| Compound | Space group | Case | Functional | Remark | Result |
|---|---|---|---|---|---|
| a free-standing (100) film of 6 cation layers cut from polar orthorhombic (Pca21) HfO2 | - | polar axis c, 1×2 cell, bare, doped with 1 Ta for Hf and 1 N for O per 51 Å² cell, dopants in the second cation layer | r2SCAN+rVV10 | not checked against measurements; the doped film is only metastable | energy of solution with monoclinic TaON as reactant and monoclinic HfO2 as product 0.372 eV per Ta; dopant-induced shift in the vacuum-level step ΔE_vac (dopant side minus far side) -0.12 eV |
| β-Si3N4(0001) with Cl and NH coverages of 6.0 and 6.0 nm⁻² | - | etch step (*N)2SiCl2 + HF(g) → (*N)SiCl2F + *NH (HF breaking the Si-N back bond; once the site has reacted with 1 HCl; the site also has a dative bond to *NH2), supercell cross-section 1.50 nm² | transition-state theory on HSE06-D3(BJ)//r2SCAN+rVV10 with a CCSD(T) cluster correction | r2SCAN+rVV10 missed its lab check on barriers; a barrierless path may exist; includes the relief of any strain from the step before | log₁₀ of the barrier-crossing rate (s⁻¹ per free site) from the gas phase at 25 °C and 1 Torr -10.1; log₁₀ of the barrier-crossing rate (s⁻¹ per free site) from the gas phase at 250 °C and 1 Torr -4.9; log₁₀ of the barrier-crossing rate (s⁻¹ per free site) from the gas phase at 600 °C and 1 Torr -2.0 |
| HF2⁻-mediated aqueous cleavage, with NH4⁺, of the Si-Si bond of SiF2-Si on a cage edge, in a ten-atom silicon cluster model capped with H mimicking a (100) face | - | associative reaction path, 1 M etchant as a preformed complex, 3 added explicit waters | PBE0-D3(BJ)/SMD//B3LYP-D4 | this method missed its lab check | ΔG‡ at 25 °C (maximum rise in G from the reactants or any prior minimum) 59.3 kJ mol⁻¹; decadic logarithm of the Eyring–Polanyi rate per bond in s⁻¹ at 25 °C with the pre-formed etchant complex at 1 mol dm⁻³ 2.4 |
| gas-phase dissociative ionization e⁻ + Mo(NtBu)(OH) → Mo(NtBu) + OH⁺ + 2 e⁻ | - | - | CCSD(T)//ωB97X-D3(BJ) | not checked against measurements; some of this molecule's thresholds have a large triples correction; a ground state's spin is unsure; spin-contaminated | reaction threshold energy from thermochemistry at 0 K 17.95 eV |
| SiBrI3 on the Si-terminated ZrSi2(021) surface (axes c < a < b) | - | - | detailed balance with unit sticking on optB88-vdW//rev-vdW-DF2 | the same calculation in rev-vdW-DF2 missed its lab check on binding energies; an adsorbed state has a lower form, perhaps behind a barrier; some starts fell apart, so it may be short-lived | log10 k_des (s⁻¹) at 200 °C 6.6; log10 k_des (s⁻¹) at 300 °C 8.2; log10 k_des (s⁻¹) at 400 °C 9.4 |
| N vacancy in the near-interface region of SiO2 on polar-face Al0.25Ga0.75N | - | d = 3.2 Å from interface 2 into Al0.25Ga0.75N, (000-1) N-face of Al0.25Ga0.75N abutting SiO2, NN: 2 Al + 2 Ga | HSE06 hybrid DFT | one site in one model; includes a wider rearrangement of the stack; not converged with the cell's size; this method missed its lab check; includes rebonding | vertical charge transition level above the Al0.25Ga0.75N VBM (charge +2 → +1) 2.33 eV; Franck-Condon relaxation energy in charge state +1 after the vertical transition from +2 0.99 eV; vertical charge transition level above the Al0.25Ga0.75N VBM (charge +1 → +2) 0.37 eV; Franck-Condon relaxation energy in charge state +2 after the vertical transition from +1 0.97 eV; configuration coordinate displacement ΔQ for the +2/+1 transition 3.2 amu^½ Å |
| the reaction Ru(dmbd)(CO)3* → Ru(dmbd)(CO)2* + CO* on Ru(0001) precovered with 7.5 NH per nm² | - | 1.59 nm² cell, dmbd: 2,3-dimethylbutadiene | harmonic transition-state theory on rev-vdW-DF2 | this method missed its lab check on clean surfaces' barriers; the layer has a lower arrangement that the search missed; may be too fast, as any rise to the separated fragments isn't counted | log10 of the reactive uptake coefficient at 300 °C, excluding site blocking by the layer 0.0 |
| the reaction (CH3)3CNH2* → (CH3)3CNH* + H* on Mo(110) precovered with 8.0 Cl per nm² | - | 1.12 nm² cell | harmonic transition-state theory on optB88-vdW//rev-vdW-DF2 | the same calculation in rev-vdW-DF2 missed its lab check on clean surfaces' barriers; the layer rearranges into a higher form than its reference, and a lower one may exist; may be too fast, as any rise to the separated fragments isn't counted | log10 of the rate constant of the forward reaction in s⁻¹ at 200 °C 0.8; log10 of the rate constant of the forward reaction in s⁻¹ at 300 °C 2.8; log10 of the rate constant of the forward reaction in s⁻¹ at 400 °C 4.3; log10 of the reactive uptake coefficient at 300 °C, excluding site blocking by the layer -11.2 |
| α-cristobalite SiO2(101) surface with 4.9 single silanol groups per nm² | - | surface O atom (bonded to Si, and to Ta of the adsorbate; 0.1 Å above the adsorbate-free surface's top heavy atom) beside the adsorbed product of the step O-Ta(NMe2)4* + O3 → O-Ta(NMe2)3(NMeCH2-OOOH)* (earlier: Ta(NMe2)5 binds at O-H and loses NMe2 as HNMe2), 0.61 nm⁻² coverage | r2SCAN+rVV10 | the product may have lower forms | bond length d(O-Si) 1.59 Å; substrate–adsorbate bond distance d(O–Ta) 1.99 Å |
| tetragonal (P42/nmc) Hf0.75Zr0.25O2 with Y on 12.5% of the cation sites and compensating vacancies on 3.12% of the O sites | - | stress-free, one quasi-random Hf21Zr7Y4O62 cell | r2SCAN+rVV10 | not checked against measurements | bulk modulus K (VRH) 205 GPa; GH 70 GPa |
| a single V adatom on Rh(100) | - | - | r2SCAN+rVV10 | the program warned about an electronic state | energy change on swapping places with a surface atom -0.141 eV |
| fluorinated bixbyite Y2O3(111), with 9.3 F per nm² | - | etch step *YF3 + HF(g) → *YF3-F + H (on 1 O), where F is shared with Y (HF splitting its H-F bond), 1.94 nm² cell | r2SCAN+rVV10 | the surface has many forms, and lower ones may exist; so low a frequency is only rough | lower bound for the imaginary wavenumber at the transition state 131 cm-1 |
| layered hexagonal AlN co-doped with 8.33 cat% Ca and 8.33 cat% Ti, held flat | - | lattice-matched in plane to wurtzite (0001), biaxially strained by 0%, one SQS supercell (Al40Ca4Ti4N48) | r2SCAN+rVV10 | the same calculation in HSE06 missed its lab check | computed energy band gap (counting any defect levels) 1.29 eV |
| amorphous HfAl2O5 | - | one Ne atom, at one cell's lowest site, centred 2.37 Å from the nearest atom of the undisturbed glass, closest contact Ne to O 2.45 Å | rev-vdW-DF2 on r2SCAN+rVV10 geometries | not checked against measurements; a learned potential made the glass | insertion energy (from the gas phase, negative when bound) 0.71 eV |
| interstitial Y atom in amorphous SiOC with 9% C and no H | - | electron chemical potential at midgap | r2SCAN meta-GGA | not checked against measurements; the glass is a bond-switching model | minimum-energy charge state q 1 e |
| Ga_Hf near the a-HfO2/a-In3GaZn2O8 interface | - | z = 5.8 Å into a-HfO2 (z = 0 at interface 1), bonding neighbors: 6 O | r2SCAN meta-GGA | one site in one model; one charge is only metastable; involves a charge at which the stack's own anions bond to each other; the same calculation in HSE06 missed its lab check | Et − Ev (+1/-1), a-In3GaZn2O8 -0.03 eV |
| SiF3CH3 adsorbed on Ni/Si-terminated NiSi(010) (axes b < a < c) | - | - | detailed balance with unit sticking on rev-vdW-DF2 | this method missed its lab check on binding energies | log10 k_des (s⁻¹) at 200 °C 13.0; log10 k_des (s⁻¹) at 300 °C 13.4; log10 k_des (s⁻¹) at 400 °C 13.5 |
| m-ZrO2 | - | N-Sr pair (N_{O}–Sr_{Zr}), lowest-energy configuration for each charge state | r2SCAN meta-GGA | not checked against measurements | relaxation volume for q = +2, EF at the VBM 16.6 Å3; charge-state +2 relaxation volume, Fermi level pinned to the conduction band edge 16.8 Å3 |
| clean AlN(0001)-2×2 with Al adatoms | - | reaction Si2H6(g) → SiH3* + SiH3* (dissociative adsorption; SiH3 goes to the Al adatom and SiH3 to the Al rest atom) at an adatom and the nearest rest atom (bare Al and bare Al), 1.00 nm² cell | HSE06-D3(BJ)//r2SCAN+rVV10 | its k-points omit Γ, so the gap may be too wide | computed thin-slab band gap including surface states before the reaction 1.88 eV; position of the slab's highest filled level on the vacuum scale prior to the reaction step -4.66 eV; E_LUMO − E_vac of the slab before reaction -2.78 eV |
| amorphous In-Ga-Zn oxide (In:Ga:Zn = 3:2:1) | - | In atom (bonded to 5 O; 3.85 Å from the defect) at interstitial H (charge -1; as H on metal; nearest metals Zn at 1.8 Å, In at 1.8 Å, In at 2.7 Å, Zn at 3.3 Å and Zn at 3.3 Å) | r2SCAN meta-GGA | such values missed their lab check, which had only other elements; a learned potential made the glass; usually not the lowest form at this charge | quadrupole coupling constant C_Q of ¹¹⁵In 238 MHz; asymmetry ηQ of the quadrupole coupling tensor 0.64 |
| ZrSiO4 | I41/amd | B incorporated on the O sublattice (B_{O}), chemical potentials referenced to the elemental phases | HSE06 hybrid DFT | not checked against measurements | defect formation enthalpy with the Fermi energy at midgap 7.00 eV; stable charge state q at midgap EF 3 e; ΔEf(q = +3) with the Fermi energy at the VBM -2.68 eV; ΔEf(q = +2) with the Fermi energy at the VBM 1.03 eV; ΔEf(q = +1) with the Fermi energy at the VBM 4.82 eV; ΔEf(q = -1) with the Fermi energy at the VBM 14.14 eV |
| single N atom inserted into amorphous Ti35Al15N50 | - | in one cell, at the most stable site, with nearby atoms Al 1.84, Ti 1.89, Ti 2.06, Ti 2.26, Ti 2.40 Å away | r2SCAN meta-GGA | a learned potential made the glass | AIM charge of N -1.86 e; estimated partial volume per N atom 5.5 Å3; ΔM on N incorporation 1.41 μ_B; maximum host-atom displacement d_max (found for aluminum) 0.45 Å |
| Ru/Zn(2 ML)/Cu(100) (single adatom, pseudomorphic film) | - | - | DFT (PBEsol) | not checked against measurements; a lower site may have been missed; the adatom is metastable, as it's lower once it enters or rearranges the surface; it may sink or react before it hops; the adatom is partly embedded, or the surface buckles under it; the added element's arrangement is assumed | exchange-mechanism migration barrier of the adatom at the surface 0.091 eV |
| Si2Cl6 adsorbed on the Si-terminated (111) face of CoSi2 after preadsorption of 5.4 CH2CHCH2 species per nm² | - | cell cross-section 1.12 nm^2 | rev-vdW-DF2 | the surface itself rearranges | net atoms-in-molecules (AIM) charge of the adsorbate -0.01 e; ΔWF on adsorption -0.04 eV; highest harmonic wavenumber of the adsorbate 590 cm-1 |
| single titanium adatom at an A-type step, with its square microfacet, on Pt(111) | - | - | r2SCAN+rVV10 | this method missed its lab check on barriers; the program warned about an electronic state; the slab's magnetism may be an artefact | step-descent barrier by hopping, from the upper step edge 0.861 eV; Ehrlich–Schwöbel barrier via hopping (saddle-point energy at the step minus that on the terrace) 0.715 eV; step-edge exchange barrier for downward transport, referenced to the adatom at the upper edge 0.113 eV |
| Si-I | - | Bi-vacancy complex (Bi_{Si}–Va_{Si}), lowest-energy configuration for each charge state | HSE06 hybrid DFT | the spin is unsure | ΔE^f (q = 0, hydrostatic, ΔV/V0 = -1.5%) 7 meV; ΔE^f (q = 0, hydrostatic, ΔV/V0 = +1.5%) -26 meV; formation energy shift for q = 0 under +2% in-plane biaxial strain on (001), energetically preferred orientation -143 meV; E_form(ε = -1%) − E_form(ε = 0), uniaxial σ ∥ [110], q = 0, lowest-energy orientation -16 meV; E_form(ε = +1%) − E_form(ε = 0), uniaxial σ ∥ [110], q = 0, lowest-energy orientation -41 meV |
| reaction intermediate of MoCl4 + Al(C2H5)3 → Mo(C2H5)Cl3 + Al(C2H5)2Cl (ligand exchange, gas phase) | - | triplet, both the breaking and the forming bonds present | r2SCAN-D4//ωB97X-D3(BJ) (ωB97X-V for some structures) | not checked against measurements | enthalpy at 298 K with respect to the infinitely separated reactants -106.5 kJ mol⁻¹ |
| NiAl | Pm-3m | Os in solid solution, chemical potentials bounded by the elemental phases or spontaneous vacancy formation, competing compounds not considered | RPBE on r2SCAN geometries | the same calculation in r2SCAN missed its lab check; this route is in doubt | equilibrium Ea for Al-vacancy-assisted diffusion from the ground-state site, Ni-rich 2.98 eV; equilibrium Ea for Al-vacancy-assisted diffusion from the ground-state site, Al-rich 6.10 eV |
| amorphous In-Ga-O with In:Ga = 1:1 | - | O atom (bonded to 3 In and 1 Ga at 1.87 to 2.39 Å), defect-free quenched configuration #7 | r2SCAN meta-GGA | such values missed their lab check; a learned potential made the glass | ¹⁷O quadrupole coupling C_Q (eQV_zz/h) -3.36 MHz; asymmetry ηQ of the quadrupole coupling tensor 0.84 |
| homogeneous gas-phase protolytic reaction between WO(CH3O)2Cl2 and CH3OH producing WO(CH3O)3Cl and HCl | - | - | r2SCAN-D4//ωB97X-D3(BJ) | the same calculation in ωB97M-V missed its lab check on activation energies; the saddle lies below the separated products | activation enthalpy at 298 K relative to the separated reactants on the singlet surface -19.8 kJ mol⁻¹ |
| NiCl2(gas) + HCOOH(gas) → Ni(solid) + CO2(gas) + 2 HCl(gas) | - | - | CCSD(T) with measured sublimation enthalpies | - | 298 K reaction enthalpy -1.32 eV |
| MgZnO2:Sb (space group Pmc2₁) with Sb substituting 6.25% of Mg, [Sb_Mg] = 1.3×10²¹ cm⁻³ | - | ordered alloy host, neutral periodic dopants, undoped r2SCAN lattice kept, Wyckoff site symmetry m, no SOC | TASK on r2SCAN geometries | not checked against measurements; another form is close in energy, and other methods may prefer it; the Fermi level is uncertain | εF − εc 0.551 eV |